Calculated properties

| Crystal | Space group | System | Functional | Remark | A$_{iso}$(⁵⁹Co) [MHz] | Anisotropic ⁵⁹Co hyperfine parameter b (A∥ = a + 2b) [MHz] |
|---|---|---|---|---|---|---|
| wurtzite AlN | P63mc | Co on Al's site, charge -1, spin 3/2, about C3v symmetry, nucleus: Co with 4 N at 2.02 to 2.03 Å, part of the defect and with the most spin | HSE06 | transition-metal guests' couplings missed their lab check; the orbital term is left out, and may be large | -116 | -4.05 |